{"formula": "RbCu3O2", "sg": "P-3m1, #164", "xc": "DFT-PBEsol", "average electron effective mass [m0]": 1.19}
{"formula": "baddeleyite-type TiO2", "sg": "P21/c", "case": "+1.5% biaxial strain in the (001) plane", "xc": "DFT-PBEsol", "a [Å]": 4.852, "b-axis length [Å]": 4.934, "unit-cell edge length c [Å]": 4.964, "ρ [g cm⁻³]": 4.546, "⟨dNN⟩ [Å]": 1.927, "distance from oxygen to the closest atom in its first coordination shell [Å]": 1.886, "experimental value": "unstrained TiO2 (akaogiite, P21/c): density 4.72 g/cm³"}
{"formula": "LaAgAs", "sg": "P6_3/mmc, #194", "xc": "DFT-HSE06", "volume [Å³ per atom]": 23.8}
{"formula": "Ta2VSiC4", "sg": "P3m1, #156", "xc": "DFT-PBEsol", "average DOS within approximately ±0.2 eV of the Fermi level [states/eV per atom]": 0.537, "isotropic shear modulus μ (Hill approximation) [GPa]": 69.87, "VRH-averaged elastic modulus E [GPa]": 189.0, "elastic stiffness constant C11 [GPa]": 325.8, "elastic stiffness constant C12 [GPa]": 136.7, "elastic stiffness constant C13 [GPa]": 165.9}
{"formula": "NaAlSe2", "sg": "P-3m1, #164", "xc": "MS2", "formation enthalpy [eV per atom]": -1.11}
{"formula": "HfPdGe", "sg": "F-43m, #216", "xc": "DFT-PBEsol", "formation enthalpy [eV per atom]": -0.78}
{"formula": "InAlAsSb", "sg": "P222_1, #17", "xc": "MACE-MPA-0 (machine-learned potential)", "lowest zone-centre optic mode frequency (negative when imaginary) [cm⁻¹]": 39.55}
{"formula": "Cd2Mg3S3Se2", "sg": "R3m, #160", "xc": "DFT (LDA)", "Debye temperature (elastic) [K]": 235.2}